Compound  Symmetry  System  Functional  Volume per atom [A^3/atom]
monoclinic Co2MnTa2V  C2/m, #12  -  PBEsol  13
tetragonal InRu2Y3  P4/mmm, #123  -  r2SCAN  22
Sc2InGa3N6  P-3m1  -  PET-OMAD-S+D3(BJ) (machine-learned potential)  10
B2NP  P3m1  +2% biaxial strain in the (10-10) plane  PBEsol  9
orthorhombic BGa3NSb3  Amm2, #38  -  vdW-DF2  24
orthorhombic Ba3SSe3Sr  Pmmm, #47  -  r2SCAN+D3(BJ)-ATM  34
trigonal AlIn2N3  P3m1, #156  (0001) plane strained biaxially by -2%  PET-MAD-S 1.6 (machine-learned potential)  13
HfTiN2S  I4mm  +0.5% biaxial strain in the (001) plane  PET-OMAD-S (machine-learned potential)  18